Simulation summary

MgIn14Sn (Amm2)
functional: r2SCAN meta-GGA
mass density: 7.00 g/cm^3